Computed values

TiNi2Cd3 (Fd-3m) was studied in r2SCAN, where its net magnetization equals 0.00 Bohr magnetons per atom.

Within r²SCAN+rVV10, Pr3RhTe4 (Cc) (remark: 4f moments left out) is found to have a net magnetization of 0.00 Bohr magnetons per atom.

Within r2SCAN, RbBa3BiZn2Ge3O14 (P21) is found to have a net magnetization of 0.00 Bohr magnetons per atom.

Within r2SCAN, CsHf3N4 (R-3m) is found to have a net magnetization of 0.00 Bohr magnetons per atom.

Within r²SCAN+rVV10, La5Al4Br4 (I4/mcm) is found to have a net magnetization of 0.00 Bohr magnetons per atom.

Within PBEsol, Zr2AlC MAX phase is found to have a net magnetization of 0.00 Bohr magnetons per atom.

Within r2SCAN, CaTiN2 (Pmmn) is found to have a net magnetization of 0.00 Bohr magnetons per atom.

Within PBEsol, RhInSn (F-43m) is found to have a net magnetization of 0.00 Bohr magnetons per atom.

Within r²SCAN+U+rVV10, titanium tetrafluoride (P1) is found to have a net magnetization of 0.00 Bohr magnetons per atom.

Within r2SCAN, Co3Ni2Pt (C2) is found to have a net magnetization of 1.25 Bohr magnetons per atom.

MgIr (P63/mmc) was studied in r2SCAN (remark: the magnetic order is undecided), where its net magnetization equals 0.19 Bohr magnetons per atom.

ZrTi4N6 (Cmcm) was studied in r2SCAN, where its net magnetization equals 0.00 Bohr magnetons per atom.

Sc4Zr5C8 (P-1) was studied in r2SCAN, where its net magnetization equals 0.00 Bohr magnetons per atom.

Within r²SCAN+rVV10, BaSc6In7Te14 (R-3) is found to have a net magnetization of 0.00 Bohr magnetons per atom.

Al3VO6 (C2/m) was studied in r²SCAN+U, where its net magnetization equals 0.00 Bohr magnetons per atom.

Within r2SCAN, BaLaThSc2SiSbS (P4/nmm) (remark: the magnetic order is undecided) is found to have a net magnetization of 0.28 Bohr magnetons per atom.